Calculations on TaMo2 in Fmmm (+1.5% equibiaxial strain in (001)) with DFT (PBE) yield an a-axis length of 3.253 angstrom, a cell length b of 4.665 angstrom, a unit-cell parameter c of 13.28 angstrom, a density of 12.29 g/cc, an average nearest-neighbor distance ⟨dNN⟩ of 2.716 angstrom and a shortest Mo–X distance (X in the first shell) of 2.687 angstrom.
Calculations on Hf5CN4 in R-3m (uniaxial [1-100] strain of -0.75%) with DFT (PBE) yield an a-axis length of 3.211 angstrom, a unit-cell parameter c of 39.49 angstrom, a density of 13.51 g/cc, an average nearest-neighbor distance ⟨dNN⟩ of 2.261 angstrom, a shortest N–X distance (X in the first shell) of 2.255 angstrom and a first-shell N bond distance (max.) of 2.320 angstrom.
Calculations on ordered BiSbSe1.5Te1.5 in C2/m with DFT (PBEsol) yield an a-axis length of 19.97 angstrom, a cell length b of 4.199 angstrom, a unit-cell parameter c of 7.241 angstrom, a density of 7.055 g/cc, an average nearest-neighbor distance ⟨dNN⟩ of 2.890 angstrom and an angle between the a and c axes of the conventional cell of 96.59 degrees.
Calculations on Sr4Fe6SeO16 in Fmm2 with PBE+U yield an a-axis length of 13.83 angstrom, a cell length b of 13.85 angstrom and a unit-cell parameter c of 9.872 angstrom.
With PBE+D3(BJ), we obtain for 2H-SnS2 in P-3m1 (+0.5% equibiaxial strain in (0001)) an a-axis length of 3.689 angstrom, a unit-cell parameter c of 5.750 angstrom, a density of 4.481 g/cc, an average nearest-neighbor distance ⟨dNN⟩ of 2.589 angstrom, a shortest Sn–X distance (X in the first shell) of 2.589 angstrom and a first-shell Sn bond distance (max.) of 2.589 angstrom. Experimentally, unstrained SnS2 (CdI2 type, P-3m1) has a = 3.646, c = 5.88 Å. Experimentally, unstrained SnS2 (berndtite, P-3m1) has a density of 4.5 g/cm³ (synthetic).
Calculations on ordered Cd0.5Hg0.5Se in Pmn21 with DFT (PBEsol) yield an a-axis length of 4.328 angstrom, a cell length b of 8.646 angstrom, a unit-cell parameter c of 6.111 angstrom, a density of 6.840 g/cc, an average nearest-neighbor distance ⟨dNN⟩ of 2.643 angstrom and a minimum nearest-neighbour distance for Hg of 2.655 angstrom.
Calculations on cubic TaC (P = 10 GPa) with DFT (PBE) yield an a-axis length of 4.432 angstrom, a density of 14.73 g/cc, an average nearest-neighbor distance ⟨dNN⟩ of 2.216 angstrom, a shortest C–X distance (X in the first shell) of 2.216 angstrom, a first-shell C bond distance (max.) of 2.216 angstrom and a relative change in volume ΔV/V0 of -2.870 %. Experiment gives TaC (NaCl type, Fm-3m) at ambient pressure a density of 14.5 g/cm³ (X-ray density). Experiment gives TaC (fcc, Fm-3m) at ambient pressure a = 4.46 Å.
With DFT (PBEsol), we obtain for Ba2SnTiO6 in Amm2 an a-axis length of 8.048 angstrom, a cell length b of 5.781 angstrom, a unit-cell parameter c of 5.806 angstrom, a density of 6.606 g/cc, an average nearest-neighbor distance ⟨dNN⟩ of 2.121 angstrom and a shortest Ti–X distance (X in the first shell) of 1.853 angstrom.
Calculations on ordered NiGe0.125Si0.875 in Pm (uniaxial [001] strain of +2.4%) with DFT (PBE) yield an a-axis length of 5.271 angstrom, a cell length b of 3.279 angstrom, a unit-cell parameter c of 11.57 angstrom, a density of 6.133 g/cc, an average nearest-neighbor distance ⟨dNN⟩ of 2.302 angstrom and a shortest Ge–X distance (X in the first shell) of 2.356 angstrom.
Calculations on HfTe2 in Pa-3 with r2SCAN meta-GGA yield an a-axis length of 7.096 angstrom, a density of 8.062 g/cc and an average nearest-neighbor distance ⟨dNN⟩ of 2.908 angstrom.
Calculations on LaCuGa2 in Cmmm (P = 9 GPa) with r2SCAN meta-GGA yield an a-axis length of 4.153 angstrom, a cell length b of 17.34 angstrom, a unit-cell parameter c of 4.140 angstrom, a density of 7.618 g/cc, an average nearest-neighbor distance ⟨dNN⟩ of 2.593 angstrom and an average Cu-site bond length (6 nearest neighbors) of 2.474 angstrom.
Calculations on BaSrTi2O6 in Fm-3m (at 7.5 GPa) with DFT (PBE) yield an a-axis length of 7.848 angstrom, a density of 5.725 g/cc and an average nearest-neighbor distance ⟨dNN⟩ of 2.125 angstrom.
Calculations on Nb2CrFeCo8 in P63mc with DFT (PBE) yield an a-axis length of 4.694 angstrom and a unit-cell parameter c of 15.46 angstrom.
With DFT (PBE), we obtain for ordered Hf0.75Ti0.25N in C2/m an a-axis length of 10.50 angstrom, a cell length b of 3.176 angstrom, a unit-cell parameter c of 5.506 angstrom, a density of 11.75 g/cc, an average nearest-neighbor distance ⟨dNN⟩ of 2.223 angstrom and an angle between the a and c axes of the conventional cell of 99.98 degrees.
Calculations on Pa3Sb4 in I-43d with r2SCAN meta-GGA yield an a-axis length of 9.145 angstrom, a density of 10.25 g/cc, an average nearest-neighbor distance ⟨dNN⟩ of 3.123 angstrom, a shortest Sb–X distance (X in the first shell) of 3.123 angstrom and a first-shell Sb bond distance (max.) of 3.445 angstrom.
Calculations on tetragonal perovskite PbTiO3 (-1.6% equibiaxial strain in (110)) with DFT (PBEsol) yield an a-axis length of 3.849 angstrom, a density of 8.112 g/cc, an average nearest-neighbor distance ⟨dNN⟩ of 1.992 angstrom, a shortest O–X distance (X in the first shell) of 1.774 angstrom, a first-shell O bond distance (max.) of 1.956 angstrom and a perpendicular strain ε⊥ along the (110) normal of 0.912 %. As measured, unstrained PbTiO3 (P4mm) has a = 3.896 Å (perovskite cell, c/a 1.063) and a density of 7.96 g/cm³.